Calculated properties

[DFT (LDA)] Zn4NiP7 [#1], middle pair (remark: doubtful: it includes the strain energy of another functional's geometry): pair interaction energy E_int (negative values indicate attraction) = -0.746 eV
[DFT-r2SCAN] Mg11AuZn2Ga2 [#1], near pair (remark: doubtful: the reference from which the result counts may be unsound): pair interaction energy E_int (negative values indicate attraction) = -0.299 eV
[DFT-r2SCAN] Mn6Co6WGe5 [#189], middle pair (remark: doubtful: it includes the strain energy of another functional's geometry): pair interaction energy E_int (negative values indicate attraction) = 0.044 eV
[MACE-MPA-0 (machine-learned potential)] CdIn5Ga2As6Sb2 [#8], far configuration: pair interaction energy E_int (negative values indicate attraction) = 0.134 eV
[r2SCAN+SOC] ordered Zn0.9375Cd0.0625S0.625Te0.375 [#156], far configuration (remark: doubtful: it includes the strain energy of another functional's geometry): pair interaction energy E_int (negative values indicate attraction) = -0.047 eV
[MACE-MPA-0 (machine-learned potential)] Sr3Ag3Zn7Ga [P-1], middle pair: pair interaction energy E_int (negative values indicate attraction) = 0.017 eV
[DFT-PBEsol] Ru2Co2Cu4Al7Cd [Imm2], middle pair (remark: doubtful: the reference from which the result counts may be unsound): pair interaction energy E_int (negative values indicate attraction) = -0.964 eV
[PET-OMat-S (machine-learned potential)] Ba5CaSi12 [#12], far configuration (remark: doubtful: the result may have an error that comes from the set-up or the analysis): pair interaction energy E_int (negative values indicate attraction) = -0.009 eV
[EAM (force field)] Pt16Au2Ag9 [#8], middle pair: pair interaction energy E_int (negative values indicate attraction) = -0.052 eV
[HSE06+D3] Ga9TeSe5S3 [P3], far pair (remark: doubtful: the reference from which the result counts may be unsound): pair interaction energy E_int (negative values indicate attraction) = -0.027 eV
[MACE-MPA-0 (machine-learned potential)] In2Al9GeAs2Sb10 [#156], middle pair (remark: doubtful: the cell, or its vacuum, may be too small for this result): pair interaction energy E_int (negative values indicate attraction) = 0.036 eV
[DFT-HSE06] Ga8As5SeSb2 [P1], close pair (remark: doubtful: it includes the strain energy of another functional's geometry): pair interaction energy E_int (negative values indicate attraction) = 0.008 eV